Computed values

At the r2SCAN level, La4RuSn in #15 (remark: doubtful: the cell's symmetry or starting geometry may have kept it from a lower structure) shows a lattice constant a of 9.104 Å, a lattice constant b of 14.57 Å and a lattice constant c of 6.389 Å. At the r2SCAN level, a Se-on-Te substitution (SeTe) in K2HgTe2 in #72 (site fraction 1/12) shows a substitution energy of -0.16 eV. At the PBEsol level, a neutral Pd vacancy (next to 3 Co and 9 Pd) in Co2Pd3 in R-3m (35-atom cell, Pd-rich) shows a formation energy of 1.53 eV. At the optB88-vdW level, the (0 0 1) face of Mg2GeSi2O8 in #12 (slab thickness = 15.2 Å) shows a calculated smallest direct gap of 2.447 eV.